{"compound": "CoMn4FeN4", "space_group": "Cmmm", "method": "DFT (r2SCAN)", "ΔEf [eV atom⁻¹]": -0.43}
{"compound": "Al2HfSe5", "space_group": "C2/m", "method": "r2SCAN+rVV10", "net magnetization [μB/atom]": 0.00}
{"compound": "RuSbTe4", "space_group": "P21/m", "method": "r2SCAN+rVV10", "density [g/cm3]": 7.20, "E_compound − E_competing phases [meV per atom]": 67, "cohesive energy per atom [eV atom⁻¹]": 3.44, "N(EF) [per eV per atom]": 0.30}
{"compound": "YCoSi2(100) slab", "space_group": "Cmcm", "system": "spin-paired calculation", "method": "DFT (r2SCAN)", "workfunction [eV]": 4.20}
{"compound": "HfFeSi3", "space_group": "Amm2", "method": "DFT (r2SCAN)", "V/N [A^3/atom]": 14.6}
{"compound": "GdFeO3-type barium zirconium sulfide", "method": "DFT (r2SCAN)", "ΔEf [eV atom⁻¹]": -2.14}
{"compound": "Mo3BN5", "space_group": "Cm", "method": "DFT (r2SCAN)", "ΔEf [eV atom⁻¹]": -0.66}
{"compound": "CsPbBi", "space_group": "Cmc21", "system": "no spin", "method": "DFT (r2SCAN)", "ΔEf [eV atom⁻¹]": -0.39}
{"compound": "K8MnGa4Al3O16(OH)4(001) slab", "space_group": "P1", "system": "spin-paired calculation", "method": "DFT (r2SCAN)", "γ_surf [J/m²]": 0.13}
{"compound": "LuSbO4", "space_group": "P2/c", "method": "DD-r2SCANH with spin-orbit coupling", "calculated electronic band gap [eV]": 5.54}
{"compound": "dimolybdenum nitride (Mo2N)", "space_group": "Fd-3m", "system": "(110) surface plane", "method": "DFT (r2SCAN)", "γ_surf [J/m²]": 2.52}
{"compound": "AuInHfO5", "space_group": "P42_12", "method": "DFT (r2SCAN)", "calculated electronic band gap [eV]": 1.13}